First-principles data

melt-quenched amorphous La2O3-Al2O3 (molar ratio 84:16) by r2SCAN+rVV10 (remark: a learned potential made the glass) → constant-volume specific heat (harmonic approximation, 500 K) 0.398 J/g·K, constant-volume specific heat (harmonic approximation, 600 K) 0.407 J/g·K
melt-quenched amorphous La40O60 by r2SCAN+rVV10 (remark: a learned potential made the glass) → constant-volume specific heat (harmonic approximation, 100 K) 0.179 J/g·K, constant-volume specific heat (harmonic approximation, 150 K) 0.246 J/g·K, constant-volume specific heat (harmonic approximation, 200 K) 0.289 J/g·K, constant-volume specific heat (harmonic approximation, 250 K) 0.315 J/g·K, constant-volume specific heat (harmonic approximation, 300 K) 0.333 J/g·K, constant-volume specific heat (harmonic approximation, 400 K) 0.352 J/g·K